Simulation summary

According to r2SCAN shifted to the HSE06 gap, Sr3CdPdO6 (space group R-3c) has a long-wavelength limit of the optical refractive index n_∞ of 2.13, an electronic dielectric constant of 4.54, a n at 589 nm of 2.21, a double refraction at long wavelengths of 0.085, a birefringence at 589 nm of 0.096 and an Abbe no. of 18. At the r2SCAN+rVV10 shifted to the HSE06 gap level, RbFeSeS (space group Immm) shows a long-wavelength limit of the optical refractive index n_∞ of 2.29, an electronic dielectric constant of 5.23, a n at 589 nm of 2.57, a double refraction at long wavelengths of 0.246, a birefringence at 589 nm of 0.319 and a direct-transition absorption onset at α = 1 × 10⁴ cm⁻¹ of 2.49 eV. According to r2SCAN shifted to the HSE06 gap, Na2Mo4O13 (space group P-1) has a long-wavelength limit of the optical refractive index n_∞ of 2.14, an electronic dielectric constant of 4.59, a n at 589 nm of 2.23, a double refraction at long wavelengths of 0.083, a birefringence at 589 nm of 0.092 and an Abbe no. of 18. According to r2SCAN+rVV10 shifted to the HSE06 gap, CH2N6O2 (space group P-1) has a long-wavelength limit of the optical refractive index n_∞ of 1.80, an electronic dielectric constant of 3.23, a n at 589 nm of 1.85, a double refraction at long wavelengths of 0.403, a birefringence at 589 nm of 0.440 and an Abbe no. of 22. At the r2SCAN+rVV10 shifted to the HSE06 gap level, Rb2BeTiSe4 (space group Fddd) shows a long-wavelength limit of the optical refractive index n_∞ of 2.17, an electronic dielectric constant of 4.70, a n at 589 nm of 2.32, a double refraction at long wavelengths of 0.199, a birefringence at 589 nm of 0.298 and a direct-transition absorption onset at α = 1 × 10⁴ cm⁻¹ of 2.83 eV. According to r2SCAN shifted to the HSE06 gap, Cs2Zn3O4 (space group Ibam) has a long-wavelength limit of the optical refractive index n_∞ of 1.87, an electronic dielectric constant of 3.49, a n at 589 nm of 1.91, a double refraction at long wavelengths of 0.039, a birefringence at 589 nm of 0.043 and an Abbe no. of 28. At the r2SCAN+rVV10 shifted to the HSE06 gap level, TlPSeS2 (space group Immm) shows a long-wavelength limit of the optical refractive index n_∞ of 2.59, an electronic dielectric constant of 6.68, a n at 589 nm of 2.83, a double refraction at long wavelengths of 0.180, a birefringence at 589 nm of 0.207 and a direct-transition absorption onset at α = 1 × 10⁴ cm⁻¹ of 2.37 eV. At the r2SCAN shifted to the HSE06 gap + SOC level, Rb2Tl2PbBr6 (space group C2/m) shows a long-wavelength limit of the optical refractive index n_∞ of 1.99, an electronic dielectric constant of 3.95, a n at 589 nm of 2.10, a double refraction at long wavelengths of 0.056, a birefringence at 589 nm of 0.093 and an Abbe no. of 11. According to r2SCAN+U shifted to the HSE06 gap, V4O5F7 (space group P1) has a long-wavelength limit of the optical refractive index n_∞ of 2.00, an electronic dielectric constant of 3.98, a n at 589 nm of 2.11, a double refraction at long wavelengths of 0.252, a birefringence at 589 nm of 0.313 and a direct-transition absorption onset at α = 1 × 10⁴ cm⁻¹ of 2.83 eV. According to r2SCAN shifted to the HSE06 gap, PbHBrF2 (space group P2_1/m) has a long-wavelength limit of the optical refractive index n_∞ of 2.01, an electronic dielectric constant of 4.04, a n at 589 nm of 2.07, a double refraction at long wavelengths of 0.191, a birefringence at 589 nm of 0.224 and an Abbe no. of 22. According to r2SCAN+rVV10 shifted to the HSE06 gap, C18H12Br2O2 (space group P2_1) has a long-wavelength limit of the optical refractive index n_∞ of 2.01, an electronic dielectric constant of 4.03, a n at 589 nm of 2.20, a double refraction at long wavelengths of 0.551, a birefringence at 589 nm of 0.783 and an Abbe no. of 4.4. According to r2SCAN shifted to the HSE06 gap, CsSnF3 (space group Pnma) has a long-wavelength limit of the optical refractive index n_∞ of 1.66, an electronic dielectric constant of 2.77, a n at 589 nm of 1.70, a double refraction at long wavelengths of 0.065, a birefringence at 589 nm of 0.081 and an Abbe no. of 25. At the r2SCAN shifted to the HSE06 gap level, YAG (Y3Al5O12) (space group Ia-3d) shows a long-wavelength limit of the optical refractive index n_∞ of 1.79, an electronic dielectric constant of 3.21, a n at 589 nm of 1.81, an Abbe no. of 64, a direct-transition absorption onset at α = 1 × 10⁴ cm⁻¹ of 6.82 eV and a theoretical onset–gap separation (E_onset − E_gap) of 0.56 eV. In experiments on it, the refractive index is 1.82 (garnet, cubic, at 1064 nm) and the electronic permittivity is 3.5 (garnet). At the r2SCAN shifted to the HSE06 gap level, NaNbO3 (space group Pna2_1) shows a long-wavelength limit of the optical refractive index n_∞ of 2.16, an electronic dielectric constant of 4.65, a n at 589 nm of 2.23, a double refraction at long wavelengths of 0.053, a birefringence at 589 nm of 0.068 and an Abbe no. of 21. At the r2SCAN+U+rVV10 shifted to the HSE06 gap level, (NH4)2V(NH3)Cl5 (space group Pnma) shows a long-wavelength limit of the optical refractive index n_∞ of 1.72, an electronic dielectric constant of 2.97, a n at 589 nm of 1.75, a double refraction at long wavelengths of 0.047, a birefringence at 589 nm of 0.059 and an Abbe no. of 32. According to r2SCAN+U shifted to the HSE06 gap, CoGaRhO4 (space group P4_122) has a long-wavelength limit of the optical refractive index n_∞ of 2.18, an electronic dielectric constant of 4.77, a n at 589 nm of 2.25, a double refraction at long wavelengths of 0.012, a birefringence at 589 nm of 0.017 and an Abbe no. of 22.